Calculated properties

AgAl3As2Se2 (space group P-4m2) by DFT-LDA -> elastic Debye temperature 288.0 K
V2PdSi2 (space group Immm) by GGA-PBEsol -> elastic Debye temperature 479.3 K
AlB3P3As (space group Pm) by GGA-PBEsol -> elastic Debye temperature 729.8 K
Na2HgSiSeTe3 (space group Cm) by r²SCAN -> elastic Debye temperature 140.1 K
CsKSb2SSe3 (space group P1) by GAM -> elastic Debye temperature 109.8 K
Sr2YAgSe4 (space group P2/m) by SevenNet-l3i5 (machine-learned potential) -> elastic Debye temperature 217.7 K
SnSi5 (space group I-4m2) by WC -> elastic Debye temperature 468.2 K
SrNiAgZn2 (space group Cmcm) by GGA-PBEsol -> elastic Debye temperature 217.7 K
MgHg3SeTe3 (space group Cm) by MACE-MPA-0+D3(BJ) (machine-learned potential) -> elastic Debye temperature 139.3 K
AgNiGaAl (space group P4mm) by GGA-PBEsol -> elastic Debye temperature 279.8 K
Na3AuI2 (space group I4/mmm) by DFT-LDA -> elastic Debye temperature 150.8 K
CsRbHgO2 (space group I4mm) by GGA-PBEsol -> elastic Debye temperature 150.3 K